Computed values

According to r²SCAN+rVV10, CsBeBr$_{3}$ (R3m) has a crystal density of 3.87 g/cm^3, a formation energy with respect to competing phases of 38 meV per atom and a crystal binding energy relative to isolated atoms of 3.36 eV/atom.
At the r2SCAN level, Be$_{2}$TeSe (P$\bar{4}$m2) shows a r2SCAN-BTE phonon thermal conductivity at 300 K, maximised over all directions of 48.22 W m-1 K-1 and a relative increase in r²SCAN κ$_{lat}$ at T = 300 K on removing phonon-isotope scattering of 44.0 %.